DFT results

Formula	Symmetry	System	Method	Remark	Result
AlCa$_3$P$_3$	#62	aluminum-on-phosphorus antisite defect, Wyckoff 4c, x = 0.04, y = 0.25, z = 0.35	HSE06	-	trap level E$_t$ − E$_v$ (+2/+1) 0.32 eV; trap depth E$_c$ − E$_t$ (+2/+1) 1.23 eV; trap level E$_t$ − E$_v$ (+1/0) 0.55 eV; donor ionization energy (+1/0) 1.01 eV; acceptor ionization energy (0/-1) 0.95 eV; trap depth E$_c$ − E$_t$ (0/-1) 0.60 eV
monoclinic HfO2	P21/c	(11-1) surface, ending in O over O and O, from the bulk band edges	r2SCAN	-	IP 7.2 eV
zinc-blende InP	-	complex of beryllium at the indium position and carbon at the phosphorus position	HSE06	-	spin magnetic moment in the -1 charge state 1 Bohr magnetons; spin magnetic moment in the -2 charge state 0 Bohr magnetons
Ruddlesden–Popper Ti$_2$Sr$_3$O$_7$	#139	niobium at the titanium position	DD-RSH-CAM	-	trap level E$_t$ − E$_v$ (+1/0) 4.18 eV; donor ionization energy (+1/0) 0.48 eV
In$_4$IrBa	#51	neutral vacancy on the indium sublattice, 2f site (0.25, 0.5, 0.06), under In-rich conditions	r2SCAN	-	formation energy without structural relaxation 1.68 eV; total magnetic moment change ΔM 0.0 Bohr magnetons
MgCu$_2$GeTe$_4$	#121	(110) facet, outermost layer MgGeTe$_2$, subsurface Te, from the bulk band edges	r²SCAN+rVV10	-	IP 5.2 eV
InMg$_2$CuS$_4$	#121	lithium at the magnesium position	r²SCAN with HSE06 band edges	further charges may be stable	acceptor ionization energy (0/-1) 0.60 eV; trap depth E$_c$ − E$_t$ (0/-1) 1.80 eV
V$_3$S$_4$	#176	(0001) facet, outermost layer V$_3$S$_4$, subsurface V$_3$S$_4$	r2SCAN	-	surface formation energy 0.9 J/m^2
MoTiN$_2$	#59	(010) facet, outermost layer a half-occupied layer of N, subsurface TiMo	r2SCAN	-	out-of-plane displacement of outer nitrogen atoms (positive away from the slab centre) -0.23 Å
K$_2$PbNiN$_6$O$_{12}$	#202	(110) facet, outermost layer O, subsurface 2 O, 2 N, O and 2 O, from the bulk band edges	HSE06	-	CBM depth below vacuum 4.4 eV
Ca3SnS4	P4/mmm	(001) surface, ending in half a plane of SnS over CaS, from the bulk band edges	r2SCAN	-	CBM depth below vacuum 3.6 eV
Cu$_2$Ba$_3$Cs$_2$Sb$_2$S$_{10}$	#12	hydrogen interstitial	r²SCAN+rVV10 with HSE06 band edges	-	trap level E$_t$ − E$_v$ (+1/-1) 0.95 eV; trap depth E$_c$ − E$_t$ (+1/-1) 1.46 eV
C15 Mg$_2$La	-	(100) facet, outermost layer a half-occupied layer of Mg, subsurface La	r2SCAN	-	mean in-plane tensile surface stress 0.5 N/m
Sn2WO5	P21/c	(100) surface, ending in O over Sn, from the bulk band edges	r²SCAN+rVV10	-	IP 5.8 eV
luzonite-type InGa3P4	P-43m	(100) surface, ending in half a plane of Ga over 2 P, from the bulk band edges	r2SCAN	-	CBM depth below vacuum 3.5 eV
wurtzite GaN	-	migration of the cobalt interstitial, doubly positive, unpaired electrons: 3	RPA+ on r²SCAN's orbitals	this method missed its lab check	migration barrier in the (0 0 1) plane 1.33 eV
wurtzite AlN	-	complex of calcium at the aluminum position and sulfur at the nitrogen position	PBE0	-	E$_{bind}$ (positive if bound) for Ca$_{\mathrm{Al}}^{+1}$ + S$_{\mathrm{N}}^{+1}$ -> (Ca$_{\mathrm{Al}}$–S$_{\mathrm{N}}$)$^{+2}$ -0.14 eV; E$_{bind}$ (positive if bound) for Ca$_{\mathrm{Al}}^{0}$ + S$_{\mathrm{N}}^{+1}$ -> (Ca$_{\mathrm{Al}}$–S$_{\mathrm{N}}$)$^{+1}$ 0.15 eV; E$_{bind}$ (positive if bound) for Ca$_{\mathrm{Al}}^{-1}$ + S$_{\mathrm{N}}^{+1}$ -> (Ca$_{\mathrm{Al}}$–S$_{\mathrm{N}}$)$^{0}$ 0.41 eV
BiCa$_2$F	#14	oxygen at the fluorine position, growth conditions giving the lowest defect formation energy	r²SCAN+rVV10 with HSE06 band edges	further charges may be stable	defect formation energy at the valence band maximum (q = 0) 0.90 eV; defect formation energy at the valence band maximum (q = -1) 1.12 eV
SnGeSe$_2$	#26	(010) facet, outermost layer Sn, subsurface 2 Se	r²SCAN+rVV10	-	mean in-plane tensile surface stress 0.5 N/m
Ba$_3$SiO$_5$	#140	vacancy on the oxygen sublattice, Wyckoff 4c, x = 0, y = 0, z = 0	HSE06	further charges may be stable	trap level E$_t$ − E$_v$ (+2/+1) 2.54 eV; trap depth E$_c$ − E$_t$ (+2/+1) 2.48 eV; trap level E$_t$ − E$_v$ (+1/0) 3.91 eV; donor ionization energy (+1/0) 1.10 eV
NbKS$_2$	#194	(10-10) facet, outermost layer a half-occupied layer of KNb, subsurface S, from the bulk band edges	HSE06	-	CBM depth below vacuum 1.5 eV
ZrBa$_4$O$_6$	#167	(10-11) facet, outermost layer O, subsurface Zr, from the bulk band edges	HSE06	-	IP 5.8 eV
AlGa$_4$Cu$_3$Y$_2$	#115	(001) facet, outermost layer Cu, subsurface 2 Ga and, on the other side, outermost layer Y, subsurface Ga	r2SCAN	-	average surface energy of the two slab faces 1.59 J/m^2; mean tensile surface stress averaged over in-plane directions 0.6 N/m
V$_4$CTe$_5$	#12	-	r²SCAN+rVV10	-	bulk layer spacing d 8.29 Å; shortest interlayer contact 3.68 Å